Computed values

Calculations on cubic perovskite AgMgF3 with DFT-HSE06 yield a theoretical least direct gap of 4.95 eV.

With DFT-HSE06, we obtain for tetragonal Cd3MnTe4 (I-42m, No. 121) a theoretical least direct gap of 1.89 eV and a theoretical band gap with spin-orbit coupling of 1.72 eV.

Calculations on Al2CS (R-3m) with DFT-HSE06 yield a theoretical least direct gap of 4.03 eV.

Calculations on LiVN2 (Pna21) with DFT-HSE06 yield a theoretical least direct gap of 2.68 eV.

With DFT-HSE06, we obtain for monoclinic Na2Mg2(SO4)3 (C2/c, No. 15) a theoretical least direct gap of 7.47 eV.

Calculations on BaGdCl5 (C2/c) with DFT-HSE06 yield a theoretical least direct gap of 5.23 eV and a theoretical band gap with spin-orbit coupling of 5.05 eV.

Calculations on orthorhombic CdSnAsP (I2_12_12_1, No. 24) with DFT-HSE06 yield a theoretical least direct gap of 0.69 eV and a theoretical band gap with spin-orbit coupling of 0.63 eV.

With DFT-HSE06, we obtain for rhombohedral Yb2(CN2)3 (R-3c, No. 167) a theoretical least direct gap of 3.32 eV.

Calculations on monoclinic Hg3SeS2 (C2, No. 5) with HSEsol yield a theoretical least direct gap of 1.84 eV, a density of 8.43 g/cm³ and an energy above competing phases of 28 meV/atom.

With DFT-HSE06, we obtain for rhombohedral MgSbO3 (R3, No. 146) a theoretical least direct gap of 3.15 eV.

Calculations on tetragonal Ag2BeSiS4 (I-4, No. 82) with r²SCANh yield a theoretical least direct gap of 3.55 eV, a theoretical band gap with spin-orbit coupling of 3.38 eV, a density of 4.14 g/cm³ and an energy above competing phases of -4 meV/atom.

With DFT-HSE06, we obtain for rhombohedral Bi2SnTe4 (R-3m, No. 166) a theoretical least direct gap of 0.85 eV.

With DFT-HSE06, we obtain for alpha-silver antimony disulfide (C2/c, No. 15) a theoretical least direct gap of 2.16 eV. Experimentally, it has a band gap of 1.7 eV (miargyrite).

With DFT-HSE06, we obtain for trigonal WTeSe (P-3m1, No. 164) a theoretical least direct gap of 1.69 eV.

With DFT-HSE06, we obtain for Cd2SnSiN4 (Pmn21) a theoretical least direct gap of 1.34 eV and a theoretical band gap with spin-orbit coupling of 1.34 eV.

With DFT-HSE06, we obtain for Gd2TiO5 (Pnma) a theoretical least direct gap of 5.25 eV.

With DFT-HSE06, we obtain for Ag2SiP2 (I-42d) a theoretical least direct gap of 0.63 eV.

Calculations on AgZn2InTe4 (I-42m) with r²SCAN+rVV10 yield a theoretical least direct gap of 1.06 eV.

With DFT-HSE06, we obtain for monoclinic GeNb2O6 (C2/c, No. 15) a theoretical least direct gap of 2.95 eV, a theoretical band gap with spin-orbit coupling of 2.88 eV, a density of 5.18 g/cm³ and an energy above competing phases of 38 meV/atom.

With DFT-r2SCAN, we obtain for InAl2N3 (Cmc21) a theoretical least direct gap of 2.75 eV.

Calculations on Cd3TeSe2 (Fdd2) with DFT-HSE06 yield a theoretical least direct gap of 1.44 eV.

Calculations on Mg2VO3 (I4/mmm) with DFT-HSE06 yield a theoretical least direct gap of 3.76 eV.

With r²SCANh, we obtain for tetragonal GeV3O9 (P4/ncc, No. 130) a theoretical least direct gap of 2.16 eV, a density of 3.38 g/cm³ and an energy above competing phases of 30 meV/atom.

Calculations on MgInON (Pca21) with DFT-HSE06 yield a theoretical least direct gap of 2.02 eV, a theoretical band gap with spin-orbit coupling of 1.96 eV, a density of 5.10 g/cm³ and an energy above competing phases of 183 meV/atom.